## anti-CdI2-type CTa$_2$, neutral Ta-site vacancy (VTa), tantalum-rich, 27 atoms/cell
r²SCAN results
defect formation enthalpy ΔH$_f$: 5.24 eV

## monoclinic CdMg$_2$O$_6$Zn$_3$ (Pm), neutral Zn-site vacancy (VZn) (site 3 of 3), 24-atom simulation cell
HSE06 results
theoretical width of the largest electronic gap close to E$_F$: 1.399 eV
theoretical occupied-unoccupied gap: 0.078 eV
total magnetization of the cell: 2 Bohr magnetons
largest local magnetic moment (spin contribution): 0.490 Bohr magnetons

## monoclinic BaCaNi (P2$_1$/m), (010) face, 10.4 Å thin film
PBEsol results
workfunction: 2.56 eV

## rhombohedral Co$_9$Nb$_2$Ta (R$\bar{3}$m), (0001) face, 18.5 Å thin film
SOGGA results
net magnetic moment μ: 0.25 Bohr magnetons per atom